crystal; symmetry; system; functional; remark; defect formation energy [eV]
rhombohedral RhCo2Al4; R-3m; neutral Al self-interstitial (Al_i), 28-atom cell, from the pure elements; DFT (PBEsol); -; -0.66
orthorhombic Hf2CrN3; Immm; neutral B interstitial (B_i), 30-atom cell, from the pure elements; SOGGA11; doubtful: it includes the strain energy of another functional's geometry; 4.10
LaTiGe3; P63/mmc; neutral La vacancy, 30-atom cell, from the pure elements; HSE06 hybrid DFT; doubtful: it includes the strain energy of another functional's geometry; 4.57
trigonal Sn2AsTe; P-3m1; neutral Sn-site vacancy (V_Sn) (next to 6 Te), 36-atom cell, from the pure elements; optB88-vdW; doubtful: it includes the strain energy of another functional's geometry; 0.43
monoclinic Sc5AsTe5; C2/m; neutral Te-on-Sc antisite defect (Te_Sc) (site 1 of 3), 33-atom cell, from the pure elements; SevenNet-l3i5 (machine-learned potential); -; 2.83
cubic Ca3SbBr3; Pm-3m; neutral Br-on-Sb antisite defect (Br_Sb), 28-atom cell, from the pure elements; r2SCAN+D4; -; 1.16
monoclinic In6N2P3As; Cm; neutral P-site vacancy (V_P) (site 1 of 2), 36-atom cell, from the pure elements; OFR2; doubtful: it includes the strain energy of another functional's geometry; 1.79
orthorhombic Ca3SnSe4; Cmmm; neutral O interstitial (O_i), 32-atom cell, from the pure elements; MACE-MPA-0 (machine-learned potential); -; -1.35
hexagonal V4GeSiN2; P-6m2; neutral He interstitial (He_i), 32-atom cell, from the pure elements; PET-MAD-S 1.6 (machine-learned potential); -; 4.24
La2YSb2; P4/mbm; neutral C interstitial, 30-atom cell, from the pure elements; r2SCAN+SOC; doubtful: it includes the strain energy of another functional's geometry; -0.71
monoclinic InB4Sb5; Cm; neutral Li interstitial (Li_i), 30-atom cell, from the pure elements; HSE06 hybrid DFT; doubtful: it includes the strain energy of another functional's geometry; 0.61
tetragonal La12Y3Sc; P4/mmm; neutral La self-interstitial (La_i), 32-atom cell, from the pure elements; DFT-LDA; doubtful: it includes the strain energy of another functional's geometry; 1.04
orthorhombic Ni2Cu5Al; Pbam; neutral Cu-site vacancy (V_Cu) (site 3 of 3), 32-atom cell, from the pure elements; DFT (PBEsol); -; 1.36
orthorhombic MnAu5Cu2; Pbam; neutral Au-site vacancy (V_Au) (site 2 of 3), 32-atom cell, from the pure elements; r2SCAN meta-GGA; -; 0.73
tetragonal MgTi2Pt2; P4/mbm; neutral C interstitial (C_i), 30-atom cell, from the pure elements; DFT (PBEsol); -; 0.43
triclinic Mg10LaPd2; P-1; neutral Mg-on-Pd antisite defect (Mg_Pd), 26-atom cell, from the pure elements; PET-OMAD-S (machine-learned potential); -; 1.36